{"compound": "monoclinic KC2N3", "space_group": "P2/c, #13", "method": "DD-RSH-CAM", "calculated excess of the least direct gap over the band gap by DD-RSH-CAM [eV]": 0.47}
{"compound": "hexagonal BaLiSb", "space_group": "P-6m2, #187", "method": "DD-RSH-CAM with spin-orbit coupling", "calculated excess of the least direct gap over the band gap by DD-RSH-CAM [eV]": 0.08}
{"compound": "orthorhombic MgBaSi", "space_group": "Pnma, #62", "method": "DD-RSH-CAM with spin-orbit coupling", "calculated excess of the least direct gap over the band gap by DD-RSH-CAM [eV]": 0.02}
{"compound": "orthorhombic SnSr2Se3S", "space_group": "Ama2, #40", "method": "DD-RSH-CAM with spin-orbit coupling", "calculated excess of the least direct gap over the band gap by DD-RSH-CAM [eV]": 0.00}
{"compound": "tetragonal In2MgSiP4", "space_group": "I-42m, #121", "method": "DD-RSH-CAM with spin-orbit coupling", "calculated excess of the least direct gap over the band gap by DD-RSH-CAM [eV]": 0.04}
{"compound": "orthorhombic In2Ca3N4", "space_group": "Pnnm, #58", "method": "DD-RSH-CAM with spin-orbit coupling", "calculated excess of the least direct gap over the band gap by DD-RSH-CAM [eV]": 0.00}
{"compound": "Cs2CaGeCl6", "space_group": "Fm-3m", "method": "DD-RSH-CAM with spin-orbit coupling", "calculated excess of the least direct gap over the band gap by DD-RSH-CAM [eV]": 0.00}
{"compound": "KH", "space_group": "Fm-3m", "method": "DD-RSH-CAM", "calculated excess of the least direct gap over the band gap by DD-RSH-CAM [eV]": 0.00}
{"compound": "trigonal Cd2BaP2", "space_group": "P-3m1, #164", "method": "DD-RSH-CAM with spin-orbit coupling", "calculated excess of the least direct gap over the band gap by DD-RSH-CAM [eV]": 0.00}
{"compound": "BN", "space_group": "F-43m", "method": "DD-RSH-CAM", "calculated excess of the least direct gap over the band gap by DD-RSH-CAM [eV]": 5.06}
{"compound": "rhombohedral SnTiF6", "space_group": "R-3, #148", "method": "DD-RSH-CAM with spin-orbit coupling", "calculated excess of the least direct gap over the band gap by DD-RSH-CAM [eV]": 0.00}
{"compound": "trigonal BaTl2Te2", "space_group": "P-3m1, #164", "method": "DD-RSH-CAM with spin-orbit coupling", "calculated excess of the least direct gap over the band gap by DD-RSH-CAM [eV]": 0.02}
{"compound": "rhombohedral perovskite GaLaO3", "method": "DD-RSH-CAM with spin-orbit coupling", "calculated excess of the least direct gap over the band gap by DD-RSH-CAM [eV]": 0.08}
{"compound": "tetragonal CaRbSb", "space_group": "P4/nmm, #129", "method": "DD-RSH-CAM with spin-orbit coupling", "calculated excess of the least direct gap over the band gap by DD-RSH-CAM [eV]": 0.05}
{"compound": "RbNaS", "space_group": "P4/nmm", "method": "DD-RSH-CAM with spin-orbit coupling", "calculated excess of the least direct gap over the band gap by DD-RSH-CAM [eV]": 0.08}
{"compound": "trigonal WAl2O6", "space_group": "P-31m, #162", "method": "DD-RSH-CAM with spin-orbit coupling", "calculated excess of the least direct gap over the band gap by DD-RSH-CAM [eV]": 0.51}
{"compound": "monoclinic Na2SbAsSe4", "space_group": "C2, #5", "method": "DD-RSH-CAM with spin-orbit coupling", "calculated excess of the least direct gap over the band gap by DD-RSH-CAM [eV]": 0.17}
{"compound": "trigonal Mg5CaP4", "space_group": "P-3m1, #164", "method": "DD-RSH-CAM", "calculated excess of the least direct gap over the band gap by DD-RSH-CAM [eV]": 0.76}
{"compound": "orthorhombic InCsSBr2", "space_group": "Cmce, #64", "method": "DD-RSH-CAM with spin-orbit coupling", "calculated excess of the least direct gap over the band gap by DD-RSH-CAM [eV]": 0.06}
{"compound": "tetragonal Rb2SeCl4", "space_group": "P4/mmm, #123", "method": "DD-RSH-CAM with spin-orbit coupling", "calculated excess of the least direct gap over the band gap by DD-RSH-CAM [eV]": 0.02}
{"compound": "tetragonal ZnMg3O4", "space_group": "I4/mmm, #139", "method": "DD-RSH-CAM with spin-orbit coupling", "calculated excess of the least direct gap over the band gap by DD-RSH-CAM [eV]": 0.82}
{"compound": "tetragonal AlNaTe2", "space_group": "I4/mcm, #140", "method": "DD-RSH-CAM with spin-orbit coupling", "calculated excess of the least direct gap over the band gap by DD-RSH-CAM [eV]": 0.10}
{"compound": "Ba3SbI3", "space_group": "Pmmm", "method": "DD-RSH-CAM with spin-orbit coupling", "calculated excess of the least direct gap over the band gap by DD-RSH-CAM [eV]": 0.07}
{"compound": "demicheleite-(Br) (BiSBr)", "space_group": "Pnma, #62", "method": "DD-RSH-CAM with spin-orbit coupling", "calculated excess of the least direct gap over the band gap by DD-RSH-CAM [eV]": 0.07}